When a Zn atom (bonded to 4 O; 3.46 Å from the defect) at interstitial H (charge -1; as a hydroxyl; nearest metals Zn at 2.4 Å, Zn at 2.4 Å, Ga at 2.5 Å, In at 2.9 Å and Ga at 2.9 Å) in underdense amorphous InGaZnO$_4$ of density 5.53 g/cm³ is calculated with LAK on r²SCAN geometries (remark: such values missed their lab check; a learned potential made the glass; metals trap two of the electrons, and in HSE06 such forms are almost never as stable as charge +1; includes a lasting rearrangement of the glass), the ⁶⁷Zn quadrupolar coupling constant C_Q is 17.4 MHz.